GeC2O6 (C2) by PBE → mass density 3.826 g/cc, mean NN distance 1.431 Å, length of lattice vector a 8.200 Å, b lattice parameter 4.128 Å, lattice parameter c 4.942 Å, β (conventional cell) 91.25 deg